Within DFT-HSE06, interstitial H in the HfO2/Ge(001) interface region (0.2 Å into the amorphous HfO2 from interface 1, the upper (001) face of Ge against HfO2, bonded to 1 O at charge +1, bonded to 1 O at charge -1) (remark: one site in one model; one charge is only metastable; includes a wider rearrangement of the stack; the H stays a proton, with its electrons on the stack's own atoms; its depth differs with its charge; this method missed its lab check; includes rebonding) is found to have a vertical (Franck–Condon) transition level from charge state 0 to +1, above EV of Ge of 0.09 eV, an ionic relaxation energy in charge state +1 after a vertical transition from charge state 0 of 0.72 eV and a total mass-weighted displacement, +1/0 of 33.5 amu^½ Å.